DFT results

cobalt monoselenide in R-3m, 2D slab, 1 monolayer
functional: DFT-LDA
cleavage energy E_cl: 0.21 J m-2

Mg3PdAl3Ge2 in P-62m, As_Ge, dopant: As, 8.33%
functional: r2SCAN meta-GGA
D(E) averaged from about 0.4 eV below to about 0.4 eV above E_F: 0.186 states/eV per atom

Pd9AuSn2 in P4/mmm
functional: WC
D(E) averaged from about 0.4 eV below to about 0.4 eV above E_F: 0.799 states/eV per atom

Ca2VO3 in Immm, neutral V vacancy, 36-atom cell
functional: r2SCAN meta-GGA
average displacement of first-nearest-neighbor atoms away from the defect site: 0.268 angstrom
largest displacement magnitude among host-lattice atoms: 0.365 angstrom

CsHg2TlTe2Se2 in C2
functional: PET-MAD-S 1.6+D3(BJ) (machine-learned potential)
ΔE_f: -0.49 eV/atom

Mg9Si5 in P63/m, Ge_Si (site 2 of 3), on 1 of 10 sublattice sites
functional: r²SCAN+SOC
D(E) averaged from about 0.4 eV below to about 0.4 eV above E_F: 0.066 states/eV per atom

(010) Sr4Ca3Zn2 surface in C2/m, 6.3 Å thick layer
functional: DFT (PBEsol)
surface energy: 0.51 J m-2

SrZn3Sb3 in R-3, neutral V_Sr, periodic cell with 28 atoms
functional: r2SCAN meta-GGA
average displacement of first-nearest-neighbor atoms away from the defect site: -0.111 angstrom
largest displacement magnitude among host-lattice atoms: 0.113 angstrom